Calculations on TaAg₃ (Pm3̄m) with MACE-MPA-0 (machine-learned potential) yield a volume of 18 Å³/atom.